At the HSE06+SOC level, negative charge carriers (e⁻) in SnNb2O6 (tin niobate) in R3 (remark: The electrons are so heavy that they may hop rather than move in bands, which the calculation assumes) shows a S at carrier concentration 1e+18 cm⁻³ and T = 300 K of -746 uV/K, a S at carrier concentration 1e+19 cm⁻³ and T = 300 K of -547 uV/K, a S at carrier concentration 1e+20 cm⁻³ and T = 300 K of -348 uV/K and a S at carrier concentration 1e+21 cm⁻³ and T = 300 K of -140 uV/K.
At the r2SCAN+rVV10 level, Mg3Al2Se6 in R3 (at a temperature of 300 K) shows a lattice thermal conductivity along the a axis of 4.3 W m-1 K-1, a κ_L,b of 4.3 W m-1 K-1 and a κ_L along c of 4.7 W m-1 K-1.
According to DFT (r2SCAN), La3ONSe2 in C2/m has an ε_∞ of 6.08, an ε_0 − ε_∞ of 13.5, a refraction index of 2.47, an optical birefringence of 0.070, a R (below E_g) of 0.179 and an electronic polarizability α_e of 25.5 Å³ per formula unit.
According to DFT (r2SCAN), BaGaSnH in P3m1 (at a temperature of 300 K) has a lattice thermal conductivity along the a axis of 8.5 W m-1 K-1, a κ_L,b of 8.5 W m-1 K-1 and a κ_L along c of 5.3 W m-1 K-1.